## B4AsPSb2 (P-42m)
LDA results
remark: doubtful: it includes the strain energy of another functional's geometry
energy of mixing from B2AsSb and B2PSb in the P-4m2 structure: 1.095 meV/atom